| Compound | Case | Theory | e²Qq/h (¹⁴N) [MHz] | Voronoi spin population of the atom [electrons] |
|---|---|---|---|---|
| wurtzite aluminum nitride | Sc-Zr pair (Sc_Al–Zr_Al), charge -1, spin 1, about Cs symmetry, nucleus: N with 3 Al at 1.87 to 1.89 Å, 1 Sc at 2.13 Å and 1 Zr at 2.71 Å, 2.71 Å from the atom with the most spin | r2SCAN on HSE06 geometries | -1.21 | 0.068 |
| wurtzite gallium nitride | Al-B pair (Al_Ga–B_Ga), charge +1, spin 1/2, about Cs symmetry, nucleus: N with 4 Ga at 1.95 Å, 2.98 Å from the atom with the most spin, mean of 2 alike | r2SCAN on HSE06 geometries | 0.21 | 0.048 |
| cubic boron nitride | B antisite on the N site (B_N), charge -1, spin 1/2, about C3v symmetry, nucleus: N with 4 B at 1.54 to 1.59 Å, 2.51 Å from the atom with the most spin, mean of 3 alike | r2SCAN on HSE06 geometries | -0.20 | 0.038 |